## tetragonal Ta$_{2}$Se(001)/tetragonal GeO$_{2}$(100) stack
r2SCAN+rVV10 results
minimum distance across the interface d$_{min}$: 2.95 angstrom
interfacial dipole: -1.97 eV

## hexagonal Ti$_{2}$AlN(0001)/cubic InSb(111)A stack
r2SCAN+rVV10 results
minimum distance across the interface d$_{min}$: 2.79 angstrom